| Compound | System | Method | Remark | E_m of interstitial H along [-101] [eV] | E_m of interstitial H along [1-21] [eV] |
|---|---|---|---|---|---|
| interfacial diffusion of H at the Cu(111)/TaN(0001) coincidence interface with N-terminated WC-type TaN | matched at 4:3 surface cells, rotated by 30°, TaN strained by -0.6% and -0.6% | DFT-r2SCAN | this method missed its lab check; an idealized interface | 0.36 | 0.36 |